DFT results

## CH3CH(CH2)N adsorbed on the Co/Si-terminated CoSi2(110) surface
rev-vdW-DF2 results
remark: this method missed its lab check
formation energy (gas-phase references: CH4, NH3, H2): 1.66 eV

## near-interface V_Si at SiO2/4H-SiC(1-100), 1.9 Å into the 4H-SiC from interface 1, at a site bonded to 4 C, Fermi level at the VBM of 4H-SiC, against Si
r²SCAN results
remark: one site in one model; the defect moves or rebonds away from this site; its rebonding leaves an atom further out short of a bond; not checked against measurements
formation energy (q = +2): 4.53 eV
formation energy (q = +1): 5.21 eV

## Ir(C2H4)2Cp adsorbed on Ir(111) precovered with 1.9 (Cp) per nm², supercell area of 1.61 nm²
r2SCAN+rVV10//rev-vdW-DF2 results
remark: the same calculation in rev-vdW-DF2 missed its lab check on clean surfaces; the layer has a lower arrangement that the search missed
formation energy (against Ir(C2H4)2Cp(g)): -1.23 eV

## CH2CHCCH2 adsorbed on Rh(211) precovered with 5.6 O per nm², 1.07 nm² cell
RPBE//rev-vdW-DF2 results
remark: the same calculation in rev-vdW-DF2 missed its lab check on clean surfaces; the layer rearranges into a higher form than its reference, and a lower one may exist; the search may have missed a lower arrangement of the layer
reaction energy of formation from gaseous CH4 and gaseous H2: 5.30 eV
adsorption energy difference from the bare surface (positive if weaker): 0.64 eV